r²SCAN gives the (010) facet of SrWGaO5 [No. 15] (9.1 Å thick film) a specific surface energy of 0.6 J m⁻².
r²SCAN predicts that the (100) surface of In2PSb [C2] (10.9 Å film) has a CBM depth below vacuum of 4.0 eV.
r²SCAN predicts that a neutral Rb interstitial (Rb_i) in Rb2ZnGe [No. 63] (32-atom simulation cell) (remark: doubtful) has a net μ_spin per cell of 0.240 Bohr magnetons and a maximum local spin moment of 0.010 Bohr magnetons.
r2SCAN+SOC predicts that Ti [No. 12] has a DOS within ~0.4 eV of E_F of 1.262 states/eV per atom.
optB86b-vdW gives TiGeTe6 [No. 12] (remark: doubtful: it includes the strain energy of another functional's geometry) an E_f of -0.3 eV per atom.
GGA-PBEsol gives the (11-20) facet of GdPtP [No. 187] (8.2 Å thick film) an avg. NN distance r_NN of 2.525 Å, a film thickness (nucleus to nucleus) of 6.240 Å and a min. internuclear distance of 2.322 Å.
rSCAN gives W2MoGe2Si4 [No. 42] a DOS within ~0.4 eV of E_F of 0.131 states/eV per atom.
SCAN+rVV10 predicts that a substitutional Pd impurity at the Ru site (Pd_Ru) (14-fold site) in Ru3AuAl4 [No. 47] (sublattice concentration 1/12) has an energy of substitution of -0.1 eV.
LDA predicts that Zr2TiFe2Cu [No. 139] has a mean atomic volume of 14 Å^3/atom.
BEEF-vdW predicts that a neutral Zn vacancy defect (Vac_Zn) (site 1 of 3) in ordered LaZn2In0.5Ga1.5 [No. 115] (relative to the pure elements, supercell of 30 atoms) (remark: doubtful: it includes the strain energy of another functional's geometry) has a defect formation energy of 1.2 eV.
vdW-DF-cx gives a substitutional Br impurity at the O site (Br_O) (4-fold site) in BaSiP2O8 [No. 12] (sublattice concentration 1/24) a net μ_spin per cell of 1 Bohr magnetons and a maximum local spin moment of 0.426 Bohr magnetons.
r²SCAN predicts that the (11-20) facet of Pb2CdSeTe2 [No. 156] (6.6 Å thick film) has a specific surface energy of 0.4 J m⁻².
r²SCAN gives the (11-20) facet of V6Mo [No. 148] (5.6 Å thick film) an avg. NN distance r_NN of 2.455 Å, a film thickness (nucleus to nucleus) of 4.493 Å and a min. internuclear distance of 2.443 Å.
SevenNet-0 (machine-learned potential) predicts that a neutral Ru-on-Al antisite (Ru_Al) (site 1 of 3) in Ru4FeAl5 [No. 123] (relative to the pure elements, supercell of 40 atoms) has a defect formation energy of 2.0 eV.
rVV10 predicts that a substitutional S impurity at the Br site (S_Br) (site 1 of 2) in SbBrCl3 [No. 1] (sublattice concentration 1/6) has a net μ_spin per cell of 1 Bohr magnetons and a maximum local spin moment of 0.625 Bohr magnetons.
GGA-PBEsol gives a neutral Si-on-Se antisite (Si_Se) (site 2 of 2) in Y4SiSe3 [No. 139] (relative to the pure elements, supercell of 32 atoms) a defect formation energy of 2.0 eV.
GGA-PBEsol gives Zr2Sc16As6P9S3 [P1] (close pair) a DOS within ~0.4 eV of E_F of 0.266 states/eV per atom.
optB88-vdW gives a neutral La-on-Ca antisite in CaMg5La2 [C2/m] (32-atom cell) a DOS within ~0.4 eV of E_F of 0.810 states/eV per atom.
GGA-PBEsol predicts that the (10-10) facet of RuCoNi2 [No. 166] (5.1 Å thick film) has an avg. NN distance r_NN of 2.406 Å, a film thickness (nucleus to nucleus) of 4.372 Å and a min. internuclear distance of 2.350 Å.
r²SCAN predicts that the (010) facet of Ba3MgGe2 [No. 72] (7.7 Å thick film) has an avg. NN distance r_NN of 3.074 Å, a film thickness (nucleus to nucleus) of 5.367 Å and a min. internuclear distance of 2.882 Å.
WC gives SnP2 [Pa-3] a calculated E_gap of 0.0 eV.
GGA-PBEsol predicts that HfS2 [No. 227] has a calculated smallest valence-to-conduction band gap at the same k-point of 0.397 eV.
rMS-RPBEl gives SrCaIrGaO6 [Cm] a total magnetic moment per atom of 0.2 μB/atom.
vdW-DF2 gives ordered CsCuCdSe1.5S0.5 [No. 8] a calculated E_gap of 1.4 eV.
PET-OMat-S (machine-learned potential) predicts that Ca8Rh [No. 225] has a mean atomic volume of 39 Å^3/atom.
SevenNet-0 (machine-learned potential) gives the (100) facet of TaNb6 [No. 139] (8.2 Å thick film) a specific surface energy of 2.6 J m⁻².
r2SCAN+SOC predicts that the (110) surface of Ta2MoPd [P4/mmm] (11.4 Å film) has a specific surface energy of 2.4 J m⁻².
PET-OMat-S (machine-learned potential) predicts that a neutral Ge-on-Rh antisite (Ge_Rh) in SrPdRhGe2 [No. 129] (relative to the pure elements, supercell of 30 atoms) has a defect formation energy of 1.6 eV.
HSE03 predicts that a (100) film of Y2HfGa2 (about 14 Å thick (on the ordered crystal's own axes)) has a workfunction of 3.2 eV.
GGA-PBEsol gives a neutral Ge-on-Sn antisite (Ge_Sn) (site 2 of 4) in Sn4Ge3Si5 [No. 25] (24-atom simulation cell) a DOS within ~0.4 eV of E_F of 0.107 states/eV per atom.
r²SCAN predicts that Sc3AsTe3 [No. 11] has an a-axis length of 8.200 Å, a lattice parameter b of 4.037 Å, a lattice parameter c of 11.45 Å, a density of 5.190 g/cc, an avg. NN distance r_NN of 2.821 Å and a conventional unit cell angle β of 90.04 deg.
r²SCAN gives ordered Ni4Zn1.5Hg1.5Ge [No. 38] a DOS within ~0.4 eV of E_F of 0.546 states/eV per atom.